r²SCAN run on orthorhombic iridium gallium sulfide IrGaS (Pmn2_1) finished: E_f = -0.52 eV/atom
GGA-PBEsol run on SrCa2SnO (P4/mmm) finished: E_f = -1.64 eV/atom